Calculated properties

chlorinated α-Al2O3(0001), with 5.1 terminal Cl and 5.1 bridging OH per nm², recoil ejection of Cl from the surface, individual trajectory of chlorine recoiling perpendicularly outward from the very top of the slab, initial kinetic energy 6.463 eV, 1 Cl–Al bond to the surface, 0 K, 1.37 nm² cell | r²SCAN molecular dynamics | surface-normal KE of Cl (t = 8.8 fs): 5.35 eV | surface-normal KE of Cl (t = 19.3 fs): 3.72 eV | surface-normal KE of Cl (t = 31.3 fs): 2.44 eV | surface-normal KE of Cl (t = 47.8 fs): 1.45 eV | surface-normal KE of Cl (t = 67.3 fs): 0.96 eV